Computed values

Formula	Space group	Case	Method	Remark	Result
Y2GeMoO8	I-4	-	r²SCAN+D3(BJ)	-	mean electronic relative permittivity 4.374; long-wavelength refractive index (mean over directions) 2.091; birefringence (extraordinary less ordinary index) -0.080
AgCu2PS4	Pmn21	+2.4% uniaxial strain along [010]	PBEsol	-	volume 18.1 Å³/atom
Ta5WLi4	Cmmm	-	r²SCAN	-	formation energy 0.37 eV/atom
Hg2Zn4SeTe5	P3m1	-	PBEsol+D3(BJ)	doubtful: it includes the strain energy of another functional's geometry	formation energy -0.23 eV/atom